Calculations on KBa7Fe2Ti3Nb3O24 [R3m] with r2SCAN+U yield a volume of 13 Å³/atom.
With r2SCAN, we obtain for hexagonal Hf2Mo3Si [P63/mmc] a volume of 17 Å³/atom.